With PBEsol on HSE06 geometries, we obtain for the F-F pair (F_O–F_i) in bixbyite In2O3 (space group Ia-3) (charge +1, spin 1/2, about C1 symmetry, nucleus: In with 6 O at 2.11 to 2.21 Å, 4.52 Å from the atom with the most spin) (remark: the isotropic part lacks core polarization) an isotropic hyperfine coupling constant a_iso for ¹¹⁵In of -130 MHz and an anisotropic ¹¹⁵In hyperfine interaction constant b (A∥ = a + 2b) of 4.56 MHz.